crystal; symmetry; functional; result
RbLiNpBr6; P-31c; r2SCAN+U; "field gradient Vzz (Rb) -1.97 ×10²¹ V/m²; field gradient's asymmetry (Rb) 0.00; quadrupole coupling size (Rb) 6.37 MHz; highest NQR line (Rb) 3.19 MHz; field gradient Vzz (Li) 0.00 ×10²¹ V/m²; field gradient Vzz (Br) 10.8 ×10²¹ V/m²"
C8H13NO3S; P2_1; DFT-HSE06; "calculated least direct gap 6.63 eV; calculated band gap with spin-orbit coupling 6.53 eV"
Y2RhPtIn4; Amm2; DFT-r2SCAN; "states at the Fermi level per eV per atom of its element (Y 4d) 0.77; states at the Fermi level per eV per atom of its element (Rh 4d) 0.38; states at the Fermi level per eV per atom of its element (Pt 5d) 0.18; states at the Fermi level per eV per atom of its element (In 5s) 0.043; states at the Fermi level per eV per atom of its element (In 5p) 0.40"
Ba2VO4; P2_1/c; r2SCAN+U; "gap slope with pressure -1.0 meV/GPa; calculated gap slope with log volume 0.06 eV; calculated least direct gap slope with log volume -0.09 eV; log moment slope with log volume 0.11; hydrostatic bulk modulus 67.4 GPa"
Zr3Ge2; P4/mbm; DFT-r2SCAN; states at the Fermi level 0.76 per eV per atom
Ga8As7N; F-43m; DFT-r2SCAN; "reflectance (450 nm) 37 %; reflectance (550 nm) 32 %; reflectance (633 nm) 31 %; reflectance (650 nm) 31 %"
Y3Pt7Ge2; Cmmm; DFT-r2SCAN; "reflectance (450 nm) 50 %; reflectance (550 nm) 50 %; reflectance (633 nm) 55 %; reflectance (650 nm) 55 %"
Fe2(CO3)3; R3; r2SCAN+U; "electron density of states mass 21 m_e; effective density of conduction states at 300 K 2.5e+21 per cm³; distance to the next conduction band of its spin 0.02 eV; hole mass 36 m_e; hole density of states mass 19 m_e; effective density of valence states at 300 K 2.1e+21 per cm³"